Simulation summary

Within LAK ΔSCF on r2SCAN geometries, a Zn atom (with a share of the trapped electrons; neighbours O at 1.98, 2.01 and 2.08 Å; nearest metal In at 2.71 Å; 1.56 Å from the defect) at an O vacancy (charge 0; the missing O was bonded to 3 In and 1 Zn; nearest metals Zn at 1.6 Å, In at 2.0 Å, In at 2.3 Å, In at 2.5 Å and Zn at 3.0 Å) in non-crystalline InGaZnO4 (remark: not checked against measurements; a learned potential made the glass) is found to have a Zn 2p core-level binding energy shift relative to the Zn average in the defect-free film of 0.04 eV.